compound  space group  case  theory  N↑ − N↓ in the atom's Voronoi cell [electrons]  l = 0 projected spin population in the atom's PAW sphere [electrons]  PAW-sphere p spin population of the atom [electrons]  integrated d spin density inside the atomic PAW sphere [electrons]
diamond cubic Si  Fd-3m  Fe on Si's site, charge 0, spin 2, about Cs symmetry, nucleus: Si with 4 Si at 2.34 to 2.36 Å, 3.92 Å from the atom with the most spin, mean of 3 alike  DFT-HSE06  0.024  0.002  0.008  0.001